DFT results

| Compound | Case | Functional | Change in the cell's outward dipole (after the step, with any gaseous product gone, from the surface before the step) [e Å] |
|---|---|---|---|
| Si(100)-(2×1):H (one H per dimer atom) | reaction Si-H* + Ti(C5Me5)(OMe)3 → Si-Ti(C5Me5)(OMe)2* + MeOH (ligand exchange on a hydrogen-ended surface), 1.18 nm² surface cell | r²SCAN+rVV10 | 0.82 |